C8O4Se2 [Pnnm] / HSE06 / calculated smallest valence-to-conduction band separation at the same k-point 2.04 eV
orthorhombic CsPr₂Ag₃Te₅ [No. 63] / r²SCAN+rVV10 / shear modulus 19 GPa / Young's modulus (Y) 48 GPa